Computed values

At the r²SCAN level, the (100) facet of half-Heusler titanium cobalt antimonide (a half-occupied layer of Co termination above TiSb, from the bulk band edges) shows an electron affinity of 3.2 eV.